DFT results

substitutional Al at the Ti site of the Σ5 (210)[001] CSL symmetric tilt boundary in rock-salt TiN, areal solute density 1/0.80 nm⁻² by DFT (r2SCAN) (remark: not checked against measurements) -> energy change on moving the solute from a substitutional site in bulk TiN to the most stable segregation site -0.04 eV